Computed values

amorphous Si3N4 substrate covered with NH2 at 4.3 per nm² and NH at 4.3 per nm², etch step (*N)3SiF + HF(g) → (*N)2SiF2 + *NH (HF breaking the Si-N back bond), at the Si that starts bonded to F at 1.60, N at 1.73, N at 1.76 and N at 1.78 Å, whose 1.78 Å bond breaks, 1.16 nm² cell / r²SCAN+rVV10 (remark: one patch of a glass that a learned potential made; one site of one small amorphous model; the surface is metastable, as it has a lower form) / Hirshfeld charge of the reacting Si in the TS: 0.52 e / Hirshfeld charge of the reacting F in the TS: -0.24 e / Hirshfeld charge of the reacting H in the TS: 0.07 e